DFT results

Calculations on the band of the scissor of NH2 bonded to Hf and Si (the higher in wavenumber of 2 such; one mode per cell) at the reacting site after the step N-H* + Hf(OMe)4 → N-Hf(OMe)3* + MeOH on (0001)-oriented β-Si3N4 with 6.0 NH2 and 6.0 NH surface species per nm² (1.5 nm² cell) with rev-vdW-DF2 (remark: such values missed their lab check in r2SCAN+rVV10; the product may have lower forms) yield a vibrational frequency in the harmonic approximation of 1544 cm⁻¹.
Calculations on the bond scission of adsorbed BF3 that gives BF2* and F* on rhodium (211) with RPBE//rev-vdW-DF2 (remark: not checked against measurements) yield an energy change of the surface reaction, each species adsorbed on its own of 0.59 eV.
With DFT (r2SCAN), we obtain for C14 Laves phase CaLi2 a cell parameter a of 6.236 Å and a unit cell dimension c of 10.137 Å. When it is measured, a = 6.26, c = 10.25 Å (MgZn2 type (C14), X-ray diffraction).
With HISS, we obtain for an O vacancy near the interface between amorphous HfO2 and monolayer WSe2, HfO2 on top (5.0 Å into the amorphous HfO2 from interface 2, at a site bonded to 3 Hf, Fermi level at the VBM of monolayer WSe2, against O2 molecules) (remark: one site in one model; not checked against measurements) an E_form(q = +1) of 4.96 eV and an E_form(q = 0) of 6.80 eV.
With HISS, we obtain for Si-site Ni in 4H-CSi (space group P63mc) (on the hexagonal site of Si, net spin 3 μB at charge -1 and 2 μB at charge -2) a ΔQ (-1/-2) of 0.66 amu^½ Å and a largest atomic displacement between the -1 and -2 charge states of 0.09 Å.
Calculations on Li2Sb (space group P-62c) (r2SCAN structure) with DFT (PBEsol) yield a ρ₀λ product along a (constant mean free path approximation) of 262 ×10⁻¹⁶ Ω m², a ρ₀λ product along c (constant mean free path approximation) of 17.7 ×10⁻¹⁶ Ω m² and a product of bulk resistivity and electron mean free path ρ_0λ (constant λ, conductivity averaged over directions) of 46.9 ×10⁻¹⁶ Ω m².
Calculations on V_O in a-In-Ga-O (In:Ga = 2:1) (mean over 10 sites with 2 In + 1 Ga around the O site) with hybrid DFT (HSE06) (remark: a learned potential made the glass; not checked against measurements; the RPA puts such levels lower in energy; leaves out sites that trap nothing; some of its traps are shallow in r2SCAN, and may ionise in a larger cell) yield a charge-state transition level (2+/0) under the CBM of -0.53 eV and an E_C − ε(+2/0) after any downhill hop in each charge state of -0.57 eV.
Calculations on interstitial C in α-Al2O3 (charge +4, no free-carrier scattering, 1e20 defects/cm³) with PBEsol (partly with r2SCAN force constants) + T-matrix and Boltzmann transport (remark: the same calculation in r2SCAN missed its lab check on dopants that give free carriers; the defect's scattering is probably a little low) yield a ⟨τ_ph-def⁻¹⟩ at 2 THz (IFC perturbation only) of 1.4 ns⁻¹, a ⟨τ_ph-def⁻¹⟩ at 3 THz (IFC perturbation only) of 6.5 ns⁻¹, a ⟨τ_ph-def⁻¹⟩ at 4 THz (IFC perturbation only) of 24 ns⁻¹, a ⟨τ_ph-def⁻¹⟩ at 6 THz (IFC perturbation only) of 240 ns⁻¹, a ⟨τ_ph-def⁻¹⟩ at 8 THz (IFC perturbation only) of 280 ns⁻¹ and a ⟨τ_ph-def⁻¹⟩ at 12 THz (IFC perturbation only) of 300 ns⁻¹.